DFT results

the gas-phase ligand exchange Ni(Me-amd)2 + BH3 → NiH(Me-amd) + BH2N(C(CH3)(NCH3))(CH3) (Me-amd: N,N'-dimethylacetamidinate) was studied in collision theory for hard spheres 5 Å across (remark: not checked against measurements; no saddle was found, and the real rate may be far lower; one step's saddle wasn't found in DFT; needs a change of spin, so may be far slower; the pair may be trapped as a complex), where its log10 of an upper bound on the rate constant in cm³ molecule⁻¹ s⁻¹ (100 °C, triplet path, high-pressure limit) equals -9.2, its log10 of an upper bound on the rate constant in cm³ molecule⁻¹ s⁻¹ (200 °C, triplet path, high-pressure limit) equals -9.2, its log10 of an upper bound on the rate constant in cm³ molecule⁻¹ s⁻¹ (300 °C, triplet path, high-pressure limit) equals -9.1 and its log10 of an upper bound on the rate constant in cm³ molecule⁻¹ s⁻¹ (400 °C, triplet path, high-pressure limit) equals -9.1.
the gas-phase protolysis IrCl3 + CH3CH(CH3)OH → Ir(CH3CH(CH3)O)Cl2 + HCl was studied in collision-limit rate theory on ωB97M-V//ωB97X-D3(BJ) (remark: this method missed its lab check on rates; no saddle was found, and the real rate may be far lower; needs a change of spin, so may be far slower; the pair may be trapped as a complex; strong spin-orbit coupling is left out), where its log10 of an upper bound on the rate constant in cm³ molecule⁻¹ s⁻¹ (100 °C, singlet path, high-pressure limit) equals -13.0, its log10 of an upper bound on the rate constant in cm³ molecule⁻¹ s⁻¹ (200 °C, singlet path, high-pressure limit) equals -12.8, its log10 of an upper bound on the rate constant in cm³ molecule⁻¹ s⁻¹ (300 °C, singlet path, high-pressure limit) equals -12.7 and its log10 of an upper bound on the rate constant in cm³ molecule⁻¹ s⁻¹ (400 °C, singlet path, high-pressure limit) equals -12.6.
the gas-phase ligand exchange Sc(Me-amd)Cp2 + AlH3 → ScHCp2 + AlH2(Me-amd) (Me-amd: N,N'-dimethylacetamidinate) was studied in collision-limit rate theory on PW6B95-D3(BJ)//ωB97X-D3(BJ) (remark: not checked against measurements; no saddle was found, and the real rate may be far lower; one step's saddle wasn't found in DFT; the pair may be trapped as a complex), where its log10 of an upper bound on the rate constant in cm³ molecule⁻¹ s⁻¹ (100 °C, high-pressure limit) equals -9.4, its log10 of an upper bound on the rate constant in cm³ molecule⁻¹ s⁻¹ (200 °C, high-pressure limit) equals -9.4, its log10 of an upper bound on the rate constant in cm³ molecule⁻¹ s⁻¹ (300 °C, high-pressure limit) equals -9.3 and its log10 of an upper bound on the rate constant in cm³ molecule⁻¹ s⁻¹ (400 °C, high-pressure limit) equals -9.3.
Within collision-limit rate theory on PW6B95-D3(BJ)//ωB97X-D3(BJ), the protonolysis reaction In(OH)F₂(g) + H₂O(g) → In(OH)₂F(g) + HF(g) (remark: the same calculation in ωB97M-V missed its lab check on rates; no saddle was found, and the real rate may be far lower) is found to have a log10 of an upper bound on the rate constant in cm³ molecule⁻¹ s⁻¹ (100 °C, high-pressure limit) of -13.2, a log10 of an upper bound on the rate constant in cm³ molecule⁻¹ s⁻¹ (200 °C, high-pressure limit) of -12.4, a log10 of an upper bound on the rate constant in cm³ molecule⁻¹ s⁻¹ (300 °C, high-pressure limit) of -11.9 and a log10 of an upper bound on the rate constant in cm³ molecule⁻¹ s⁻¹ (400 °C, high-pressure limit) of -11.6.
Within collision-limit rate theory on PW6B95-D3(BJ)//ωB97X-D3(BJ), the gas-phase ligand exchange HfH3Cl + AlH3 → HfH4 + AlH2Cl (remark: not checked against measurements; no saddle was found, and the real rate may be far lower; the pair may be trapped as a complex) is found to have a log10 of an upper bound on the rate constant in cm³ molecule⁻¹ s⁻¹ (100 °C, high-pressure limit) of -18.3, a log10 of an upper bound on the rate constant in cm³ molecule⁻¹ s⁻¹ (200 °C, high-pressure limit) of -16.4, a log10 of an upper bound on the rate constant in cm³ molecule⁻¹ s⁻¹ (300 °C, high-pressure limit) of -15.2 and a log10 of an upper bound on the rate constant in cm³ molecule⁻¹ s⁻¹ (400 °C, high-pressure limit) of -14.3.
the protonolysis reaction TiH₂F₂(g) + H₂(g) → TiH₃F(g) + HF(g) was studied in collision-limit rate theory on PW6B95-D3(BJ)//ωB97X-D3(BJ) (remark: the same calculation in ωB97M-V missed its lab check on rates; no saddle was found, and the real rate may be far lower), where its log10 of an upper bound on the rate constant in cm³ molecule⁻¹ s⁻¹ (100 °C, high-pressure limit) equals -39.6, its log10 of an upper bound on the rate constant in cm³ molecule⁻¹ s⁻¹ (200 °C, high-pressure limit) equals -32.9, its log10 of an upper bound on the rate constant in cm³ molecule⁻¹ s⁻¹ (300 °C, high-pressure limit) equals -28.6 and its log10 of an upper bound on the rate constant in cm³ molecule⁻¹ s⁻¹ (400 °C, high-pressure limit) equals -25.6.
the protonolysis reaction InF₃(g) + H₂O₂(g) → In(OOH)F₂(g) + HF(g) was studied in collision-limit rate theory on PW6B95-D3(BJ)//ωB97X-D3(BJ) (remark: the same calculation in ωB97M-V missed its lab check on rates; no saddle was found, and the real rate may be far lower), where its log10 of an upper bound on the rate constant in cm³ molecule⁻¹ s⁻¹ (100 °C, high-pressure limit) equals -12.7, its log10 of an upper bound on the rate constant in cm³ molecule⁻¹ s⁻¹ (200 °C, high-pressure limit) equals -12.0, its log10 of an upper bound on the rate constant in cm³ molecule⁻¹ s⁻¹ (300 °C, high-pressure limit) equals -11.5 and its log10 of an upper bound on the rate constant in cm³ molecule⁻¹ s⁻¹ (400 °C, high-pressure limit) equals -11.2.
the gas-phase abstraction pathway from Hf(CH₃O)₄ + Br to Hf(CH₃O)₃(HCHO) + HBr was studied in collision-limit rate theory on ωB97M-V//ωB97X-D3(BJ) (remark: not checked against measurements; no saddle was found, and the real rate may be far lower), where its log10 of an upper bound on the rate constant in cm³ molecule⁻¹ s⁻¹ (100 °C, high-pressure limit) equals -11.1, its log10 of an upper bound on the rate constant in cm³ molecule⁻¹ s⁻¹ (200 °C, high-pressure limit) equals -10.1, its log10 of an upper bound on the rate constant in cm³ molecule⁻¹ s⁻¹ (300 °C, high-pressure limit) equals -9.7 and its log10 of an upper bound on the rate constant in cm³ molecule⁻¹ s⁻¹ (400 °C, high-pressure limit) equals -9.5.